| Crystal | Symmetry | System | Theory | Remark | Result |
|---|---|---|---|---|---|
| the aqueous conversion of [Cd(C6H5N3)(H2O)5]²⁺ (octahedral, singlet, ligand bound by 1 ring N, protonated at ring N) to [Cd(C6H5N3)(H2O)6]²⁺ (pentagonal bipyramidal, singlet, ligand bound by 1 ring N, protonated at ring N) | - | balanced by liquid water; ligand, in any protonation state: benzotriazole | ωB97M-V/SMD//B3LYP-D4 with no outer waters | not checked against measurements | Gibbs energy change under standard-state conditions at 25 °C 14.8 kJ mol⁻¹ |
| hexagonal tungsten carbide (WC) | P$\bar{6}$m2, no. 187 | ruthenium substitutional on tungsten, chemical potentials bounded by the elemental phases or spontaneous vacancy formation, competing compounds not considered | optB86b-vdW on r2SCAN geometries | not checked against measurements | heat of solution of bulk ruthenium at the W-rich limit 1.22 eV; heat of solution of bulk ruthenium at the C-rich limit 0.73 eV |
| cleavage of the ScCl$_{2}$(OH$_{2}$)–Cl bond in gas-phase ScCl$_{3}$(OH$_{2}$) | - | - | B2GP-PLYP-D3(BJ)//ωB97X-D3(BJ) | not checked against measurements | bond dissociation energy (BDE) at 0 K 5.28 eV |
| Cu$_{2}$O(100) surface bearing 5.6 bridging OH groups per nm², representing the native oxide of copper | - | reaction HfCl4 → HfCl3* + Cl* at a full inhibitor layer of ethanol (bound by EtOH + OH* → C2H5O* + H2O; 5.6 per nm²), less one molecule per cell,, surface cell area 1.43 nm² | HSE06-D3(BJ)//r2SCAN+rVV10 | not checked against measurements; a higher saddle may lie on the way | transition-state energy relative to the separated reactants -0.89 eV; E$_{a}$ from the adsorbed state 0.21 eV; shift of the transition-state energy by the inhibitor, inhibited less uninhibited surface, each at its best site 0.39 eV |